Computed values

* (100) Ba₄AsBr₅ surface in #71, film 4.9 angstroms in thickness: DFT (PBEsol) surface energy σ 0.33 J m⁻²